Calculated properties

| compound | symmetry | theory | conduction-band effective mass [m₀] |
|---|---|---|---|
| ordered In₀.₅Ga₀.₅BN₂ | I4̄2m, no. 121 | r2SCAN+D3(BJ) | 0.28 |